Formula & Space group & System & Method & Result \\
\hline
MgScAlTe$_{4}$ & I-4 & under uniaxial strain of -0.5% in the [110] direction & DFT-PBEsol & volume 33.3 Å³ per atom \\
In$_{2}$NSb & R3m & +1.5% shear, axes [0001] and [11-20] & DFT-r2SCAN & density of states within about 0.2 eV of the Fermi level 0.277 states/eV per atom; mean Fermi velocity 5.117 10⁵ m/s; energy relative to the unstrained cell 0.252 meV/atom; shear stress 0.214 GPa \\
HgGe$_{2}$O$_{5}$ & P-1 & - & MACE-MPA-0+D3(BJ) (machine-learned potential) & shear modulus (Hill average) 46.57 GPa; Young's modulus (Hill average) 122.8 GPa; Poisson's ratio (Hill average) 0.318; longitudinal speed of sound in a polycrystal 4.878 km/s; transverse speed of sound in a polycrystal 2.519 km/s; elastic Debye temperature 366.3 K \\
Sr$_{4}$N$_{2}$HCl & R-3m & - & DFT-r2SCAN & lattice constant a 3.855 Å; lattice constant c 40.05 Å; density 4.011 g/cm³; mean distance to the nearest neighbour 2.699 Å \\